DFT (r2SCAN) predicts that BaF$_6$GaIn in P3m1, #156 has an isochoric specific heat at 298 K of 0.456 J/(g K). DFT (r2SCAN) gives Zn3BeSe4 in I-42m (remark: signs depend on the cell's orientation) a second-harmonic coefficient (d14) of -15.4 pm/V. DFT (r2SCAN) predicts that orthorhombic Bi$_4$O$_{12}$Ti$_3$ in Aea2, #41 (remark: signs depend on the cell's orientation) has a second-harmonic coefficient (d33) of -16.4 pm/V, a second-harmonic coefficient (d32) of -2.74 pm/V and a second-harmonic coefficient (d31) of 0.53 pm/V. DFT (r2SCAN) gives 2-MnP$_4$ (for T = 600 K) a cubic forces at classical thermal displacements percent of harmonic of 16, a four phonon percent of heat carrying phonons scattering of 7 and a tunnelling percent of conductivity of 1. r²SCAN+U gives infinite-layer LaNiO$_2$ a vibrational free energy (50 K) of 46 meV/atom, a vibrational free energy (100 K) of 44 meV/atom, a vibrational free energy (200 K) of 30 meV/atom, a vibrational free energy (298 K) of 7 meV/atom, a vibrational free energy (600 K) of -103 meV/atom and a vibrational free energy (1000 K) of -307 meV/atom. DFT (r2SCAN) predicts that Li$_3$VO$_4$·6H$_2$O in R3, #146 has a highest polar longitudinal frequency of 3259 cm-1. HSE06 with spin–orbit coupling predicts that Bi$_2$S$_2$Se in Immm, #71 has a undoped conductivity over relaxation time (300 K) of 0.00077 ×10¹⁸ per Ω m s, a undoped conductivity over relaxation time (600 K) of 0.12 ×10¹⁸ per Ω m s and a undoped conductivity over relaxation time (900 K) of 0.88 ×10¹⁸ per Ω m s. DFT (r2SCAN) predicts that wurtsalt ZnZrN2 in P3m1 (at 300 K) has a cubic forces at classical thermal displacements percent of harmonic of 15, a four phonon percent of heat carrying phonons scattering of 9 and a tunnelling percent of conductivity of 3.